Computed values

At the rigid-ion Morse (force field) level, a (100) slab of MgCoO2 (Pmn21, No. 31) (thickness t = 8.2 Å) (remark: not the ground state) shows a surface energy of 1.2 J m-2.